Computed values

B1WC gives a neutral V_Hf center (site 4 of 4) in ordered HfS0.25Se0.25Te1.5 in #6 (24 atoms per supercell) (remark: doubtful) a calculated widest gap in the density of states around EF of 0.691 eV and a calculated ε(lowest unoccupied) − ε(highest occupied) of 0.691 eV. DFT (PBEsol) predicts that a (110) film of Mg2Rh (about 11 Å thick, with In for the outermost Mg) has a mean nearest-neighbor separation of 2.653 Å, a distance between the outermost atomic planes of 9.272 Å and a distance from a substituted site to the nearest host atom in the film of 2.727 Å. r2SCAN+D3(BJ) predicts that a nanosheet of Pt3Ta2S2Se8 in #12 (thickness 1 layer) has an E_f of -0.5 eV per atom. DFT (LDA) predicts that a (001)-oriented CrW surface in #74 (12.8 Å thick film) has a workfunction of 5.1 eV. DFT (r2SCAN) gives ordered Hf0.5Zr2.5PAs in #8 a calculated band-gap energy of 0.0 eV. rVV10 predicts that a neutral S vacancy (site 5 of 6) in Hf3ZrS6Se2 in P3m1 (36-atom cell) has a calculated ε(lowest unoccupied) − ε(highest occupied) of 0.000 eV. DFT (PBEsol) predicts that a (001)-oriented Ni4YP2 surface in #136 (8.9 Å thick film) has a workfunction of 4.2 eV. DFT (r2SCAN) gives Mo2CrC2 in #12 a volume per atom of 11 Å³/atom. vdW-DF3-opt2 predicts that a (110) film of V3W6Cr2 (about 8 Å thick (on the ordered crystal's own axes)) has a calculated band-gap energy of 0.0 eV. DFT (r2SCAN) gives a (101)-oriented MnZr4 surface in #87 (8.9 Å thick film) a mean nearest-neighbor separation of 2.591 Å, a slab thickness between the outermost nuclei of 8.198 Å and a minimum interatomic distance of 2.438 Å. DFT (PBEsol) gives a Gd_Sr center in distrontium copper trioxide in #71 (on 1 of 10 sublattice sites) an energy of substitution of -1.6 eV. PET-OMat-S (machine-learned potential) predicts that MgCuSb in P63mc (remark: without LO-TO splitting) has a highest Γ-point phonon frequency of 220 1/cm.